Computed values

TiRu6Rh (Fm-3m) / HSE06 hybrid DFT (remark: doubtful: it includes the strain energy of another functional's geometry) / formation energy: -0.08 eV per atom
HfTaPt10 (C2/m) / r2SCAN meta-GGA / formation energy: -0.67 eV per atom
Ca₂CdTeO₆ (R3) / r2SCAN+D3(BJ)-ATM / formation energy: -2.20 eV per atom
Ru₈Ga (I4/mmm) / HSE06 hybrid DFT / formation energy: 0.01 eV per atom
Al₃GaN₂AsP (Cm) / N12 / formation energy: -0.42 eV per atom
B₃As₂Sb (P3m1) / r2SCAN meta-GGA / formation energy: 0.10 eV per atom
InAl₅P₃N₃ (P3m1) / PET-MAD-S 1.6 (machine-learned potential) / formation energy: -0.68 eV per atom
Cd4SnSSe4 (R3m) / PET-MAD-S 1.6 (machine-learned potential) / formation energy: -0.62 eV per atom
CaScPt2Ga2 (P-3m1) / PET-MAD-S 1.6 (machine-learned potential) / formation energy: -1.04 eV per atom
LiY₄Zn₂Al (R-3m) / HSE06 hybrid DFT / formation energy: -0.32 eV per atom
HfTiSe₂Te₂ (P-3m1) / HSE06+D3(BJ) / formation energy: -1.09 eV per atom
CrRh₅ (Cmmm) / AM05 (remark: doubtful: it includes the strain energy of another functional's geometry) / formation energy: -0.08 eV per atom
BaAuCdGe₂ (I-4m2) / DFT (PBEsol) / formation energy: -0.48 eV per atom
cadmium aluminum selenide (I-42m) / DFT (PBEsol) / formation energy: -0.76 eV per atom
Ba4AgAu3Sb4 (C2) / r2SCAN+SOC (remark: doubtful: it includes the strain energy of another functional's geometry) / formation energy: -1.00 eV per atom
Ga6PAs5 (C222) / DFT (PBEsol) / formation energy: -0.33 eV per atom